Calculations on NaEuRhH6 (F-43m) with r2SCAN yield a nearest-neighbour bond length d(Rh–H) of 1.66 Å, a nearest-neighbour bond length d(Eu–H) of 2.60 Å and a nearest-neighbour bond length d(Na–H) of 2.60 Å.
With r2SCAN, we obtain for AsCuSe3Sn (P2_1/m) a nearest-neighbour bond length d(As–Se) of 2.43 Å, a nearest-neighbour bond length d(Cu–Se) of 2.43 Å and a nearest-neighbour bond length d(Sn–Se) of 2.86 Å.
Calculations on C9H11NO6S (P-1) with r²SCAN+rVV10 yield a nearest-neighbour bond length d(H–O) of 0.98 Å, a nearest-neighbour bond length d(H–N) of 1.03 Å, a nearest-neighbour bond length d(C–H) of 1.08 Å, a nearest-neighbour bond length d(C–N) of 1.33 Å, a nearest-neighbour bond length d(C–O) of 1.34 Å and a distance between nearest carbon atoms of 1.37 Å.
With r2SCAN, we obtain for Nb5Al2Sb (I4/mcm) a distance between nearest aluminum atoms of 2.54 Å, a nearest-neighbour bond length d(Nb–Al) of 2.67 Å and a nearest-neighbour bond length d(Nb–Sb) of 2.84 Å.
With r2SCAN, we obtain for Sc6PtGa5 (Cmmm) a nearest-neighbour bond length d(Sc–Pt) of 2.85 Å and a nearest-neighbour bond length d(Sc–Ga) of 2.87 Å.
Calculations on P4S3I2 (tetraphosphorus trisulfide diiodide) (I-42d) with r²SCAN+rVV10 yield a nearest-neighbour bond length d(P–S) of 2.10 Å and a nearest-neighbour bond length d(P–I) of 2.48 Å.
Calculations on BeCs2P2Se6 (C2/c) with r²SCAN+rVV10 yield a nearest-neighbour bond length d(P–Se) of 2.15 Å, a nearest-neighbour bond length d(Be–Se) of 2.26 Å and a nearest-neighbour bond length d(Cs–Se) of 3.62 Å.
With r2SCAN, we obtain for TiTa3Cr8 (P3m1) a distance between nearest chromium atoms of 2.38 Å, a nearest-neighbour bond length d(Ta–Cr) of 2.82 Å and a nearest-neighbour bond length d(Ti–Cr) of 2.83 Å.
Calculations on Ba2MnO6Ru (C2/m) with r²SCAN+U yield a nearest-neighbour bond length d(Mn–O) of 1.90 Å, a nearest-neighbour bond length d(Ru–O) of 1.90 Å and a nearest-neighbour bond length d(Ba–O) of 2.75 Å.
With r²SCAN+rVV10, we obtain for C2H3N (ethanenitrile) (P2_1/c) a nearest-neighbour bond length d(C–H) of 1.09 Å and a nearest-neighbour bond length d(C–N) of 1.16 Å.
With r²SCAN+rVV10, we obtain for P-aurous bromide a nearest-neighbour bond length d(Au–Br) of 2.48 Å.
Calculations on Ag3CaO4 (Pm-3n) with r2SCAN yield a nearest-neighbour bond length d(Ag–O) of 2.11 Å and a nearest-neighbour bond length d(Ca–O) of 2.59 Å.
Calculations on As2HfScTi2 (I4mm) with r2SCAN yield a distance between nearest titanium atoms of 2.67 Å, a nearest-neighbour bond length d(Ti–As) of 2.71 Å, a nearest-neighbour bond length d(Hf–As) of 2.75 Å and a nearest-neighbour bond length d(Sc–As) of 2.76 Å.
With r2SCAN, we obtain for CCd2Sc2 (R-3m) a nearest-neighbour bond length d(Sc–C) of 2.27 Å and a distance between nearest cadmium atoms of 3.10 Å.
With r2SCAN, we obtain for LiMgHf2Rh4 (R-3m) a nearest-neighbour bond length d(Hf–Rh) of 2.66 Å, a nearest-neighbour bond length d(Li–Rh) of 2.71 Å and a nearest-neighbour bond length d(Mg–Rh) of 2.72 Å.
Calculations on La5Pb3Sb (P63/mcm) with r2SCAN yield a nearest-neighbour bond length d(La–Sb) of 3.13 Å and a nearest-neighbour bond length d(La–Pb) of 3.42 Å.
With r2SCAN, we obtain for AgGa2YZn (I-4m2) a distance between nearest gallium atoms of 2.40 Å, a nearest-neighbour bond length d(Ag–Ga) of 2.57 Å, a nearest-neighbour bond length d(Zn–Ga) of 2.57 Å and a nearest-neighbour bond length d(Y–Ga) of 3.18 Å.
With r2SCAN, we obtain for CrKO4Rb (P2_1/m) a nearest-neighbour bond length d(Cr–O) of 1.63 Å, a nearest-neighbour bond length d(K–O) of 2.68 Å and a nearest-neighbour bond length d(Rb–O) of 3.01 Å.
Calculations on BiMg4 (I4/m) with r2SCAN yield a distance between nearest magnesium atoms of 3.17 Å and a nearest-neighbour bond length d(Mg–Bi) of 3.24 Å.
With r²SCAN+U+rVV10, we obtain for KMgTiBr6 (Cc) a nearest-neighbour bond length d(Ti–Br) of 2.59 Å, a nearest-neighbour bond length d(Mg–Br) of 2.64 Å and a nearest-neighbour bond length d(K–Br) of 3.21 Å.
With r2SCAN, we obtain for orthorhombic IrV a distance between nearest vanadium atoms of 2.34 Å and a nearest-neighbour bond length d(V–Ir) of 2.64 Å.
Calculations on Cs8Ir3O8 (C2/m) with r²SCAN+rVV10 yield a nearest-neighbour bond length d(Ir–O) of 1.83 Å and a nearest-neighbour bond length d(Cs–O) of 2.93 Å.
With r2SCAN, we obtain for Hf2PtRu (Cmcm) a nearest-neighbour bond length d(Hf–Pt) of 2.74 Å and a nearest-neighbour bond length d(Hf–Ru) of 2.76 Å.
With r2SCAN, we obtain for MgSc2Y3 (P4/mmm) a nearest-neighbour bond length d(Y–Mg) of 3.34 Å and a nearest-neighbour bond length d(Y–Sc) of 3.35 Å.
With r²SCAN+U, we obtain for CuFeLaO6Zn (Pc) a nearest-neighbour bond length d(Fe–O) of 1.80 Å, a nearest-neighbour bond length d(Cu–O) of 1.83 Å, a nearest-neighbour bond length d(Zn–O) of 1.99 Å and a nearest-neighbour bond length d(La–O) of 2.30 Å.
Calculations on Mn2Ga2Sn (C2/m) with r2SCAN yield a nearest-neighbour bond length d(Mn–Ga) of 2.53 Å and a nearest-neighbour bond length d(Mn–Sn) of 2.68 Å.
With r2SCAN, we obtain for IrTa8 (I4/mmm) a nearest-neighbour bond length d(Ta–Ir) of 2.81 Å and a distance between nearest tantalum atoms of 2.83 Å.
Calculations on KAu4Sn6 (Fddd) with r2SCAN yield a nearest-neighbour bond length d(Au–Sn) of 2.81 Å and a nearest-neighbour bond length d(K–Sn) of 3.57 Å.
Calculations on Ag8Pt (I4/mmm) with r2SCAN yield a distance between nearest silver atoms of 2.85 Å and a nearest-neighbour bond length d(Pt–Ag) of 2.87 Å.
With r2SCAN, we obtain for ScHfCuZn (F-43m) a nearest-neighbour bond length d(Hf–Cu) of 2.83 Å, a nearest-neighbour bond length d(Sc–Cu) of 2.83 Å and a nearest-neighbour bond length d(Sc–Zn) of 2.83 Å.
Calculations on Cl6MgNaTi (C2/c) with r²SCAN+U yield a nearest-neighbour bond length d(Ti–Cl) of 2.42 Å, a nearest-neighbour bond length d(Mg–Cl) of 2.49 Å and a nearest-neighbour bond length d(Na–Cl) of 2.82 Å.
With r2SCAN, we obtain for F9Li2Rb3Ti (P-3m1) a nearest-neighbour bond length d(Li–F) of 1.84 Å, a nearest-neighbour bond length d(Ti–F) of 1.87 Å and a nearest-neighbour bond length d(Rb–F) of 2.86 Å.